Computed values

r²SCAN+rVV10 gives the reaction Ru(EtCp)2 → C14H17Ru* + H* (by C-H scission; Ru(EtCp)2 = bis(ethylcyclopentadienyl)ruthenium) at a full inhibitor layer of acetylacetone (enol) (bound by Hacac → C5H7O2* + ½ H2; 3.3 per nm²), less one molecule per cell, on bare Mo(110) surface (slab cell with a surface area of 1.54 nm²) (remark: an unconfirmed saddle) a net Bader charge of the reacting Mo atom at the TS of 0.46 e, a net Bader charge of the reacting C atom at the TS of -0.33 e and a net Bader charge of the reacting H atom at the TS of -0.21 e.